Calculations on the transfer of one hydrogen atom from AlH(CH$_3$)$_2$* to the surface, leaving Al(CH$_3$)$_2$*, on NiAl(110) (Al/Ni-terminated, 3.2 preadsorbed PF$_3$/nm²) (0.94 nm² cell) with harmonic transition-state theory on RPBE//rev-vdW-DF2 yield a log10 of the forward rate constant in s⁻¹ (200 °C) of 13.0, a log10 of the forward rate constant in s⁻¹ (300 °C) of 13.1, a log10 of the forward rate constant in s⁻¹ (400 °C) of 13.1, a log10 of the backward rate constant in s⁻¹ (300 °C, per site at unit coverages) of 11.1 and a log10 of the reaction probability per collision from the gas (300 °C, if the layer doesn't block it) of -2.1.
With harmonic transition-state theory on optB88-vdW//rev-vdW-DF2, we obtain for Al(N(CH$_3$)$_2$)(EtCp)(ads) → Al(N(CH$_3$)$_2$)(ads) + EtCp(ads) on IrAl(110) (mixed Al/Ir termination) (remark: the same calculation in rev-vdW-DF2 missed its lab check on barriers; an adsorbate's ring lies on the surface, and has nearly left its metal) a log10 of the forward rate constant in s⁻¹ (200 °C) of 9.7, a log10 of the forward rate constant in s⁻¹ (300 °C) of 10.4 and a log10 of the forward rate constant in s⁻¹ (400 °C) of 10.8.
With harmonic transition-state theory on rev-vdW-DF2, we obtain for the reaction Pt(CH3)2(CO)* → Pt(CH3)2* + CO* on Pt(111) (remark: this method missed its lab check on barriers) a log10 of the forward rate constant in s⁻¹ (200 °C) of 9.9, a log10 of the forward rate constant in s⁻¹ (300 °C) of 10.4, a log10 of the forward rate constant in s⁻¹ (400 °C) of 10.7 and a log10 of the backward rate constant in s⁻¹ (300 °C, per site at unit coverages) of 7.4.
With harmonic transition-state theory on optB88-vdW//rev-vdW-DF2, we obtain for the reaction Sc(Me-amd)3* → Sc(Me-amd)2* + Me-amd* on Al/Sc-terminated Al3Sc(111) precovered with 3.4 C2H5 per nm² (2.03 nm² cell, Me-amd: N,N'-dimethylacetamidinate) (remark: the same calculation in rev-vdW-DF2 missed its lab check on clean surfaces' barriers; the saddle has no imaginary mode on a rigid slab; may be too fast, as any rise to the separated fragments isn't counted) a log10 of the forward rate constant in s⁻¹ (200 °C) of 5.3, a log10 of the forward rate constant in s⁻¹ (300 °C) of 6.3, a log10 of the forward rate constant in s⁻¹ (400 °C) of 7.1 and a log10 of the reaction probability per collision from the gas (300 °C, if the layer doesn't block it) of -1.5.
With harmonic transition-state theory on optB88-vdW//rev-vdW-DF2, we obtain for cleavage of Al(CH$_3$)ClI* into Al(CH$_3$)I* + Cl* on a D0₂₃ ZrAl$_3$(110) slab terminated by Al (remark: the same calculation in rev-vdW-DF2 missed its lab check on barriers) a log10 of the forward rate constant in s⁻¹ (200 °C) of 11.7, a log10 of the forward rate constant in s⁻¹ (300 °C) of 11.9, a log10 of the forward rate constant in s⁻¹ (400 °C) of 12.0, a log10 of the backward rate constant in s⁻¹ (300 °C, per site at unit coverages) of 11.7 and a log10 of the reaction probability per collision from the gas (300 °C) of 0.0.
Calculations on the reaction AlH3(N(CH3)3)* → AlH3* + N(CH3)3* on Rh(111) precovered with 1.3 hfac per nm² (1.57 nm² cell, hfac: hexafluoroacetylacetonate) with harmonic transition-state theory on optB88-vdW//rev-vdW-DF2 (remark: the same calculation in rev-vdW-DF2 missed its lab check on clean surfaces' barriers; it may split as it lands; only an estimate, as no saddle converged; may be too fast, as any rise to the separated fragments isn't counted) yield a log10 of the forward rate constant in s⁻¹ (200 °C) of -13.3, a log10 of the forward rate constant in s⁻¹ (300 °C) of -8.4 and a log10 of the forward rate constant in s⁻¹ (400 °C) of -5.0.
With harmonic transition-state theory on optB88-vdW//rev-vdW-DF2, we obtain for the reaction Cu(hfac)(cod)* + H* → Cu(cod)* + Hhfac* on Al/Cu-terminated η2-CuAl(001) (axes b < c < a) (Hhfac: hexafluoroacetylacetone (enol), cod: 1,5-cyclooctadiene, hfac: hexafluoroacetylacetonate) (remark: the same calculation in rev-vdW-DF2 missed its lab check on barriers; an adsorbed state has a lower form, perhaps behind a barrier; a lower path, on which other bonds change too, may exist; the path's real top is probably higher; probably too high; only an estimate, as no saddle converged) a log10 of the forward rate constant in s⁻¹ (200 °C, per site at unit coverages) of -1.9, a log10 of the forward rate constant in s⁻¹ (300 °C, per site at unit coverages) of 1.0 and a log10 of the forward rate constant in s⁻¹ (400 °C, per site at unit coverages) of 3.0.
Calculations on CHCHCHCCH* → CHCCH* + C$_2$H$_2$* on Co/Si-terminated CoSi$_2$(110) with harmonic transition-state theory on r²SCAN+rVV10//rev-vdW-DF2 (remark: the same calculation in rev-vdW-DF2 missed its lab check on barriers) yield a log10 of the forward rate constant in s⁻¹ (200 °C) of -5.1, a log10 of the forward rate constant in s⁻¹ (300 °C) of -2.0, a log10 of the forward rate constant in s⁻¹ (400 °C) of 0.2 and a log10 of the backward rate constant in s⁻¹ (300 °C, per site at unit coverages) of 3.5.
Calculations on the Si$_3$H$_8$* → SiH$_3$SiHSiH$_3$* + H* step on a NiSi(111) slab with Ni/Si termination and 1.3 iPr-amd per nm² already adsorbed (1.54 nm² cell, iPr-amd: N,N'-diisopropylacetamidinate) with harmonic transition-state theory on rev-vdW-DF2 (remark: this method missed its lab check on clean surfaces' barriers; an adsorbed state may be short-lived; only a state on top of the layer, and a chemisorbed one may have been missed; it may split as it lands; a lower path, on which other bonds change too, may exist) yield a log10 of the forward rate constant in s⁻¹ (200 °C) of 7.1, a log10 of the forward rate constant in s⁻¹ (300 °C) of 7.9 and a log10 of the forward rate constant in s⁻¹ (400 °C) of 8.4.
With harmonic transition-state theory on optB88-vdW//rev-vdW-DF2, we obtain for CH$_2$C(C)CH* → CH$_2$CC* + CH* on Al/Ru-terminated RuAl(110) (remark: the same calculation in rev-vdW-DF2 missed its lab check on barriers) a log10 of the forward rate constant in s⁻¹ (200 °C) of 9.0, a log10 of the forward rate constant in s⁻¹ (300 °C) of 9.8, a log10 of the forward rate constant in s⁻¹ (400 °C) of 10.3 and a log10 of the backward rate constant in s⁻¹ (300 °C, per site at unit coverages) of 3.8.
With harmonic transition-state theory on RPBE//rev-vdW-DF2, we obtain for the reaction of adsorbed Ta(CH3O)4N with adsorbed H to form adsorbed Ta(CH3O)3N and CH3OH on the N-terminated (10-11) surface of ε-TaN (remark: the saddle is only one stage's, and another may be higher; a lower path, on which other bonds change too, may exist; a much lower path may exist; DFT didn't follow the whole path) a log10 of the forward rate constant in s⁻¹ (200 °C, per site at unit coverages) of -6.3, a log10 of the forward rate constant in s⁻¹ (300 °C, per site at unit coverages) of -2.8, a log10 of the forward rate constant in s⁻¹ (400 °C, per site at unit coverages) of -0.3 and a log10 of the backward rate constant in s⁻¹ (300 °C, per site at unit coverages) of 0.0.
Calculations on the reaction Ir(EtCp)* + O* → Ir* + cyclo[C(CH2CH3)(O)CHCHCHCH]* on Ir(100) with harmonic transition-state theory on rev-vdW-DF2 (remark: this method missed its lab check on barriers; only an estimate, as no saddle converged) yield a log10 of the forward rate constant in s⁻¹ (200 °C, per site at unit coverages) of -16.2, a log10 of the forward rate constant in s⁻¹ (300 °C, per site at unit coverages) of -11.3, a log10 of the forward rate constant in s⁻¹ (400 °C, per site at unit coverages) of -7.8 and a log10 of the backward rate constant in s⁻¹ (300 °C, per site at unit coverages) of -3.9.
With harmonic transition-state theory on r²SCAN+rVV10//rev-vdW-DF2, we obtain for the reaction N2H4* → 2 NH2* on Ru(10-15) precovered with 2.2 tmm per nm² (1.35 nm² cell, tmm: trimethylenemethane) (remark: the same calculation in rev-vdW-DF2 missed its lab check on clean surfaces' barriers; the layer rearranges into a lower form than its reference; the layer has a lower arrangement that the search missed; counts from the reactant's rearranged layer; the search may have missed a lower arrangement of the layer) a log10 of the forward rate constant in s⁻¹ (200 °C) of 8.0, a log10 of the forward rate constant in s⁻¹ (300 °C) of 8.9 and a log10 of the forward rate constant in s⁻¹ (400 °C) of 9.6.
Calculations on the reaction Al(CH3)2(Cp)* → Al(CH3)(Cp)* + CH3* on Al-terminated θ-CuAl2(001) with harmonic transition-state theory on r²SCAN+rVV10//rev-vdW-DF2 (remark: the same calculation in rev-vdW-DF2 missed its lab check on barriers; an adsorbate's ring lies on the surface, and has nearly left its metal) yield a log10 of the forward rate constant in s⁻¹ (200 °C) of 11.1, a log10 of the forward rate constant in s⁻¹ (300 °C) of 11.5 and a log10 of the forward rate constant in s⁻¹ (400 °C) of 11.7.
Calculations on the reaction C2* → 2 C* on Al/Co-terminated CoAl(110) precovered with 3.3 I per nm² (0.91 nm² cell) with harmonic transition-state theory on r²SCAN+rVV10//rev-vdW-DF2 (remark: the same calculation in rev-vdW-DF2 missed its lab check on clean surfaces' barriers; the barrier may be too high, as the path starts above the reactants' lowest state; the saddle has no imaginary mode on a rigid slab; the surface itself rearranges; the slab's lower magnetic state isn't used) yield a log10 of the forward rate constant in s⁻¹ (200 °C) of -6.8, a log10 of the forward rate constant in s⁻¹ (300 °C) of -3.4, a log10 of the forward rate constant in s⁻¹ (400 °C) of -1.0 and a log10 of the backward rate constant in s⁻¹ (300 °C, per site at unit coverages) of -7.1.
Calculations on the reaction CH3CH2OH* → CH2CH2OH* + H* on Mo(110) precovered with 10.7 O per nm² (1.12 nm² cell) with harmonic transition-state theory on rev-vdW-DF2 (remark: this method missed its lab check on clean surfaces' barriers; the layer has a lower arrangement that the search missed; the layer rearranges into a higher form than its reference, and a lower one may exist) yield a log10 of the forward rate constant in s⁻¹ (200 °C) of 2.7, a log10 of the forward rate constant in s⁻¹ (300 °C) of 4.3 and a log10 of the forward rate constant in s⁻¹ (400 °C) of 5.4.
Calculations on the reaction Ti(CH3CH(CH3)O)3(CH3C(CH3)O)* → Ti(CH3CH(CH3)O)3* + CH3C(CH3)O* on Si/Ti-terminated C54-TiSi2(131) (axes a < b < c) with harmonic transition-state theory on r²SCAN+rVV10//rev-vdW-DF2 (remark: the same calculation in rev-vdW-DF2 missed its lab check on barriers) yield a log10 of the forward rate constant in s⁻¹ (200 °C) of 4.6, a log10 of the forward rate constant in s⁻¹ (300 °C) of 6.1, a log10 of the forward rate constant in s⁻¹ (400 °C) of 7.2 and a log10 of the backward rate constant in s⁻¹ (300 °C, per site at unit coverages) of -5.9.
With harmonic transition-state theory on rev-vdW-DF2, we obtain for HfH(NH$_2$)Cl(ads) → Hf(NH$_2$)Cl(ads) + H(ads) on HfN(100) with mixed Hf/N termination (remark: this method missed its lab check on barriers) a log10 of the forward rate constant in s⁻¹ (200 °C) of 5.9, a log10 of the forward rate constant in s⁻¹ (300 °C) of 7.2, a log10 of the forward rate constant in s⁻¹ (400 °C) of 8.1 and a log10 of the backward rate constant in s⁻¹ (300 °C, per site at unit coverages) of 9.8.
Calculations on the reaction Ni(CH2CHCH2)(Cp)* + O* → Ni(CH2CHCH2)* + cyclo[CH(O)CHCHCHCH]* on Ni(111) with harmonic transition-state theory on optB88-vdW//rev-vdW-DF2 (remark: the same calculation in rev-vdW-DF2 missed its lab check on barriers; the path may rise further; a lower minimum lies just before the saddle; only an estimate, as no saddle converged) yield a log10 of the forward rate constant in s⁻¹ (200 °C, per site at unit coverages) of 8.7, a log10 of the forward rate constant in s⁻¹ (300 °C, per site at unit coverages) of 9.3 and a log10 of the forward rate constant in s⁻¹ (400 °C, per site at unit coverages) of 9.7.
Calculations on TaI$_5$* → TaI$_4$* + I* on H-precovered, Si-terminated TaSi$_2$(10-12) (13.8 H/nm²) (1.53 nm² cell) with harmonic transition-state theory on RPBE//rev-vdW-DF2 (remark: the surface itself rearranges; the layer rearranges into a higher form than its reference, and a lower one may exist; may be too fast, as any rise to the separated fragments isn't counted; the reactant is unbound in this method, so this means little) yield a log10 of the forward rate constant in s⁻¹ (200 °C) of -2.0, a log10 of the forward rate constant in s⁻¹ (300 °C) of 0.4 and a log10 of the forward rate constant in s⁻¹ (400 °C) of 2.1.
Calculations on the reaction AlH2(Me-amd)* → AlH(Me-amd)* + H* on Al-terminated Ni2Al3(10-11) (Me-amd: N,N'-dimethylacetamidinate) with harmonic transition-state theory on rev-vdW-DF2 (remark: this method missed its lab check on barriers) yield a log10 of the forward rate constant in s⁻¹ (200 °C) of 6.8, a log10 of the forward rate constant in s⁻¹ (300 °C) of 8.0, a log10 of the forward rate constant in s⁻¹ (400 °C) of 8.9, a log10 of the backward rate constant in s⁻¹ (300 °C, per site at unit coverages) of 7.3 and a log10 of the reaction probability per collision from the gas (300 °C) of 0.0.
With harmonic transition-state theory on rev-vdW-DF2, we obtain for the reaction cyclo[C(CH$_3$)(SiI$_3$)CHCHCHCH]* → cyclo[C(CH$_3$)(SiI$_2$)CHCHCHCH]* + I* on Si-terminated ZrSi$_2$(021) (axes c < a < b) (remark: this method missed its lab check on barriers) a log10 of the forward rate constant in s⁻¹ (200 °C) of 10.9, a log10 of the forward rate constant in s⁻¹ (300 °C) of 11.2, a log10 of the forward rate constant in s⁻¹ (400 °C) of 11.4, a log10 of the backward rate constant in s⁻¹ (300 °C, per site at unit coverages) of -2.1 and a log10 of the reaction probability per collision from the gas (300 °C) of 0.0.
Calculations on SiCl$_2$N(CH$_3$)$_2$(ads) → SiClN(CH$_3$)$_2$(ads) + Cl(ads) on Ti$_5$Si$_3$(0001) with mixed Si/Ti termination with harmonic transition-state theory on RPBE//rev-vdW-DF2 (remark: the program warned about an electronic state; the barrier may be too low, as DFT didn't follow the whole path) yield a log10 of the forward rate constant in s⁻¹ (200 °C) of 4.1, a log10 of the forward rate constant in s⁻¹ (300 °C) of 5.7, a log10 of the forward rate constant in s⁻¹ (400 °C) of 6.8 and a log10 of the backward rate constant in s⁻¹ (300 °C, per site at unit coverages) of -4.3.
Calculations on the SiCl$_3$–H bond-breaking step SiHCl$_3$* → SiCl$_3$* + H* on Ni-terminated δ-Ni$_2$Si(100) (b < a < c) with 5.7 Cl nm⁻² preadsorbed (1.05 nm² cell) with harmonic transition-state theory on r²SCAN+rVV10//rev-vdW-DF2 (remark: the same calculation in rev-vdW-DF2 missed its lab check on clean surfaces' barriers; may be too fast, as any rise to the separated fragments isn't counted) yield a log10 of the forward rate constant in s⁻¹ (200 °C) of 10.8, a log10 of the forward rate constant in s⁻¹ (300 °C) of 11.2, a log10 of the forward rate constant in s⁻¹ (400 °C) of 11.5 and a log10 of the reaction probability per collision from the gas (300 °C, if the layer doesn't block it) of 0.0.
With harmonic transition-state theory on RPBE//rev-vdW-DF2, we obtain for Ti(CH$_3$)Cl$_3$* + Al* → Ti(CH$_3$)Cl$_2$* + AlCl* on Al-terminated Al$_3$Ti(110) with an Al precoverage of 17.1 per nm² (1.4 nm² cell) (remark: the surface itself rearranges; the layer rearranges into a higher form than its reference, and a lower one may exist; the program warned about an electronic state; the barrier may be too low, as DFT didn't follow the whole path; DFT didn't follow the whole path; may be too fast, as any rise to the separated fragments isn't counted) a log10 of the forward rate constant in s⁻¹ (200 °C, per site at unit coverages) of 13.0, a log10 of the forward rate constant in s⁻¹ (300 °C, per site at unit coverages) of 13.1 and a log10 of the forward rate constant in s⁻¹ (400 °C, per site at unit coverages) of 13.1.
Calculations on the surface reaction CH$_2$OH(a) → HCHO(a) + H(a) on the Si termination of HfSi(210) (unit cell axes b < c < a) with harmonic transition-state theory on r²SCAN+rVV10//rev-vdW-DF2 (remark: the same calculation in rev-vdW-DF2 missed its lab check on barriers) yield a log10 of the forward rate constant in s⁻¹ (200 °C) of 7.6, a log10 of the forward rate constant in s⁻¹ (300 °C) of 8.5, a log10 of the forward rate constant in s⁻¹ (400 °C) of 9.1 and a log10 of the backward rate constant in s⁻¹ (300 °C, per site at unit coverages) of 0.7.
Calculations on the reaction W(cyclo[CCHCHCHCHCH])* → W* + cyclo[CCHCHCHCHCH]* on Si-terminated tetragonal WSi2(112) precovered with 14.5 Si per nm² (1.24 nm² cell) with harmonic transition-state theory on RPBE//rev-vdW-DF2 (remark: the surface itself rearranges; the layer rearranges into a higher form than its reference, and a lower one may exist; the search may have missed a lower arrangement of the layer) yield a log10 of the forward rate constant in s⁻¹ (200 °C) of 8.7, a log10 of the forward rate constant in s⁻¹ (300 °C) of 9.6 and a log10 of the forward rate constant in s⁻¹ (400 °C) of 10.3.
With harmonic transition-state theory on optB88-vdW//rev-vdW-DF2, we obtain for the surface reaction SiBr* + H* → HBr* + Si* on the Si-terminated Mo$_5$Si$_3$(110) surface (remark: the same calculation in rev-vdW-DF2 missed its lab check on barriers) a log10 of the forward rate constant in s⁻¹ (200 °C, per site at unit coverages) of -6.0, a log10 of the forward rate constant in s⁻¹ (300 °C, per site at unit coverages) of -2.6, a log10 of the forward rate constant in s⁻¹ (400 °C, per site at unit coverages) of -0.2 and a log10 of the backward rate constant in s⁻¹ (300 °C, per site at unit coverages) of 11.9.
Calculations on AlH(CH$_3$)$_2$_ad → AlH(CH$_3$)_ad + CH$_3$_ad on Ta-precovered Al$_3$Ta(110) (Al-term., 17.9 Ta_ad/nm²) (1.4 nm² cell) with harmonic transition-state theory on r²SCAN+rVV10//rev-vdW-DF2 (remark: the same calculation in rev-vdW-DF2 missed its lab check on clean surfaces' barriers; it may split as it lands; the barrier may be too high, as the path starts above the reactants' lowest state; further bonds break past the saddle) yield a log10 of the forward rate constant in s⁻¹ (200 °C) of 9.7, a log10 of the forward rate constant in s⁻¹ (300 °C) of 10.3 and a log10 of the forward rate constant in s⁻¹ (400 °C) of 10.8.
With harmonic transition-state theory on r²SCAN+rVV10//rev-vdW-DF2, we obtain for the reaction Pt(CH3)3(Cp)* → Pt(CH3)3* + (Cp)* on Si-terminated PtSi(011) (axes b < a < c) precovered with 3.8 N(CH3)2 per nm² (1.58 nm² cell) (remark: the same calculation in rev-vdW-DF2 missed its lab check on clean surfaces' barriers; DFT didn't follow the whole path; may be too fast, as any rise to the separated fragments isn't counted) a log10 of the forward rate constant in s⁻¹ (200 °C) of 2.2, a log10 of the forward rate constant in s⁻¹ (300 °C) of 3.9, a log10 of the forward rate constant in s⁻¹ (400 °C) of 5.1 and a log10 of the reaction probability per collision from the gas (300 °C, if the layer doesn't block it) of -9.4.